{"formula": "a-InGaZnO4 (cooling rate 3 K/ps)", "case": "O atom (neighbours Ga at 1.93 Å (which has 4 O), Ga at 1.98 Å (5 O), Zn at 2.06 Å (4 O), In at 2.33 Å (6 O); 2.44 Å from the defect) at an O vacancy (charge 0; the missing O was bonded to 1 In, 1 Ga and 2 Zn; nearest metals Zn at 1.4 Å, Zn at 1.7 Å, In at 2.3 Å, Ga at 2.7 Å and Ga at 3.1 Å), 1 eV broadening, energy scale calibrated to ZnO's measured peak", "xc": "r²SCAN with half a core hole", "remark": "not checked against measurements; a learned potential made the glass; includes a lasting rearrangement of the glass", "O K-edge absorption cross section at the 1st of 2 peaks [Mb]": 1.44, "σ_peak (O K-edge, 2nd of 2 peaks) [Mb]": 0.88}